First-principles data

hexagonal Be$_4$Cu$_6$ThY (10-12) [P6/mmm, hexagonal]; r²SCAN; electron work function: 4.0 eV
ScTi8N9 [I4/mmm], (001) surface; r²SCAN; electron work function: 2.6 eV
orthorhombic RhSbZr (101) [Pnma, orthorhombic]; r²SCAN; electron work function: 3.9 eV
tetragonal ReV$_2$ (103) [I4/mmm, tetragonal]; DFT-LDA; electron work function: 5.0 eV
cubic Al$_7$Ti (211) [Fm-3m, cubic]; r²SCAN; electron work function: 4.2 eV
monoclinic Cu$_2$Te$_3$ (112) [C2/m, monoclinic]; rev-vdW-DF2; electron work function: 5.0 eV
orthorhombic Cu$_2$Pt$_5$Si (041) [Pbam, orthorhombic]; r²SCAN; electron work function: 5.3 eV
trigonal CMg$_2$Mo$_2$ (0001) [P-3m1, trigonal]; r²SCAN; electron work function: 3.9 eV
orthorhombic As$_6$Ir$_2$Ni$_4$Sr$_3$ (130) [Immm, orthorhombic], spin polarisation off; r²SCAN; electron work function: 3.8 eV
TaB [Cmcm], (131) surface; GGA-PBEsol; electron work function: 3.8 eV; vs experimental value: TaB (Cmcm): work function 2.9 eV
cubic MgPt$_2$Sc (211) [Fm-3m, cubic]; r²SCAN; electron work function: 3.7 eV
Y2Ir3Al9 [Cmcm], (010) surface; r²SCAN; electron work function: 3.5 eV
orthorhombic BaGa$_4$Ir (001) [Pmma, orthorhombic]; r²SCAN; electron work function: 2.4 eV
orthorhombic NiZr$_3$ (110) [Pnma, orthorhombic], spin polarisation off; r²SCAN; electron work function: 4.0 eV
trigonal CsO$_2$Sc$_4$SnTe$_2$ (01-11) [P-3m1, trigonal]; r²SCAN; electron work function: 2.9 eV
AlB2-type B$_2$Mg (10-13); GGA-PBEsol; electron work function: 4.4 eV